{"compound": "Hf-Ru-Rh-In compound HfRuRh2In2", "space_group": "P4mm", "method": "r2SCAN", "energy above competing phases [meV/atom]": 34, "states at Fermi level [per eV per atom]": 0.44}